* CoPt3 (I4/mmm, no. 139): r2SCAN meta-GGA formation energy per atom -0.1 eV per atom
* CuHf2P3 (P-4m2): DFT (PBEsol) formation energy per atom -0.8 eV per atom
* CaInMgZn3 (I4/mmm, no. 139): DFT (PBEsol) formation energy per atom -0.1 eV per atom
* CoTa3 (P4/mmm, no. 123): RPA@PBEsol (remark: doubtful: it includes the strain energy of another functional's geometry) formation energy per atom -0.1 eV per atom